{"compound": "SrZnMn(PO4)2", "space_group": "P-1, no. 2", "method": "r2SCAN+U shifted to the HSE06 gap", "onset of direct absorption at 1 per μm [eV]": 6.21, "calculated onset above band gap [eV]": 1.28, "onset of direct absorption at 10 per μm [eV]": 7.36, "direct absorption at 589 nm [per μm]": 0.00, "efficiency of an ideal solar cell 0.5 μm thick by direct absorption [%]": 0.0}
{"compound": "Na5Nd4Ge4O16F", "space_group": "I-4, no. 82", "method": "r2SCAN shifted to the HSE06 gap", "remark": "4f levels left out", "onset of direct absorption at 1 per μm [eV]": 5.79, "calculated onset above band gap [eV]": 0.17, "onset of direct absorption at 10 per μm [eV]": 6.57, "direct absorption at 589 nm [per μm]": 0.00, "efficiency of an ideal solar cell 0.5 μm thick by direct absorption [%]": 0.0}
{"compound": "RbPbScCl6", "space_group": "P-31c", "method": "r2SCAN shifted to the HSE06 gap+SOC", "onset of direct absorption at 1 per μm [eV]": 4.83, "calculated onset above band gap [eV]": 0.00, "onset of direct absorption at 10 per μm [eV]": 4.83, "direct absorption at 589 nm [per μm]": 0.00, "efficiency of an ideal solar cell 0.5 μm thick by direct absorption [%]": 0.0}
{"compound": "Ba3WO6 (tribarium tungstate)", "space_group": "P1, no. 1", "method": "r2SCAN shifted to the HSE06 gap", "onset of direct absorption at 1 per μm [eV]": 4.53, "calculated onset above band gap [eV]": 0.16, "onset of direct absorption at 10 per μm [eV]": 5.07, "direct absorption at 589 nm [per μm]": 0.00, "efficiency of an ideal solar cell 0.5 μm thick by direct absorption [%]": 0.0}